Simulation summary

crystal  space group  theory  formation enthalpy [eV/atom]
Gd₄Cr₄SiO₂₀  I4₁/a, #88  r2SCAN  -2.67
TaNiPd4Au4  Amm2  r2SCAN  -0.22
RbGeI₂Cl  Cm, #8  r²SCAN+rVV10  -1.08
RbKBa₅Nb₈O₂₆  P4/mmm, #123  r2SCAN  -3.03
Cs₂CuBi  Cmcm, #63  r²SCAN+rVV10  -0.32
Rh₆GeAs₃  P6̄m2, #187  PBEsol  -0.47
BaMgBeAl₂N₄  P4₂/m, #84  r2SCAN  -1.18
Nb5Ge4  P1  r2SCAN  -0.41
CoN  P42/mnm  r2SCAN  0.23
Ba3Cu4  R-3m  rev-vdW-DF2  -0.10
CoPd5Te4  C2  PBEsol  -0.31
PtRhSbTe₃  P2₁, #4  r²SCAN+rVV10  -0.42